Compound & Space group & Case & Functional & Remark & Result \\
\hline
As$_6$In$_8$PSb & No. 8 & $\mathrm{Cd_{In}}$ center (site 8 of 8), substitution level 1/16 & HSE06 & - & computed width of the largest electronic gap close to E$_F$ 0.203 eV; computed energy of the lowest unoccupied state relative to the highest occupied state 0.000 eV \\
Al$_2$Pd & No. 225 & $\mathrm{Ca_{Pd}}$ center, 5% Ca doping & PBEsol & - & density of states N(E) averaged over approximately E$_F$ ± 0.4 eV 0.352 states/eV per atom \\
Hf$_6$NZr$_2$ & No. 225 & $\mathrm{Pb_{Hf}}$ center, substitution level 1/24 & r²SCAN+SOC & doubtful: it includes the strain energy of another functional's geometry & energy of substitution 0.4 eV \\
GaRu$_4$Ti$_5$ & No. 123 & $\mathrm{V_{Ru}}^{×}$ center (site 2 of 2), 40-atom cell, μ$_i$ = μ$_i$(pure element) & HSE06 & doubtful: it includes the strain energy of another functional's geometry & ΔE$_f$ 2.7 eV \\
BaCdS2 & Pnma & (001) surface, 20.7 Å film & PBEsol & - & ionization potential (IP) 5.8 eV \\
NiSn$_5$Y$_3$ & No. 157 & $\mathrm{Bi_{Sn}}$ center (9-fold site), substitution level 1/15 & r2SCAN & - & density of states N(E) averaged over approximately E$_F$ ± 0.4 eV 0.562 states/eV per atom \\
ZrTaAlC & P63mc & O substituting for C, 12.5% O & LDA & - & density of states N(E) averaged over approximately E$_F$ ± 0.4 eV 0.345 states/eV per atom \\
CdZn4SeTe4 & R3m & (11-20) surface, 8.6 Å film & PBEsol+D3(BJ) & doubtful: it includes the strain energy of another functional's geometry & surface formation energy 0.5 J m⁻² \\
ZnMoO4 & P2/c & Mn substituting for Mo, 1 in 4 & TM & doubtful: it includes the strain energy of another functional's geometry & energy of substitution 4.3 eV \\
Mg3La3PdIn2 & P-62m & - & PBEsol & - & density of states N(E) averaged over approximately E$_F$ ± 0.2 eV 0.927 states/eV per atom; Voigt–Reuss–Hill shear modulus 24.60 GPa; isotropic Young's modulus in the Voigt–Reuss–Hill (VRH) scheme 63.91 GPa; elastic constant C$_{11}$ 75.82 GPa; elastic constant C$_{12}$ 31.24 GPa; elastic constant C$_{13}$ 46.50 GPa \\
Al$_3$Mg$_3$RhSi$_2$ & No. 189 & (10$\bar{1}$0) surface plane, slab thickness = 17.4 Å & HISS & doubtful: it includes the strain energy of another functional's geometry & surface formation energy 1.0 J m⁻² \\
InO$_4$W & No. 65 & (010) surface plane, slab thickness = 3.5 Å & HSEsol & - & WF 4.2 eV \\
CuHf$_5$Rh$_4$ & No. 123 & $\mathrm{Cu_{Rh}}^{×}$ center (next to 1 Cu, 8 Hf and 5 Rh), 40-atom cell, μ$_i$ = μ$_i$(pure element) & LDA & doubtful: it includes the strain energy of another functional's geometry & ΔE$_f$ 1.6 eV \\
body-centered cubic Mo & - & $\mathrm{Li_{Mo}}$ center, substitution level 1/32 & r2SCAN & doubtful & density of states N(E) averaged over approximately E$_F$ ± 0.4 eV 0.554 states/eV per atom \\
eta-AuSn$_4$ & No. 68 & (001) surface plane, slab thickness = 9.8 Å & r2SCAN & - & surface formation energy 0.4 J m⁻² \\
InMg$_2$SnSr & No. 107 & (100) surface plane, slab thickness = 7.0 Å & r2SCAN & - & WF 3.5 eV \\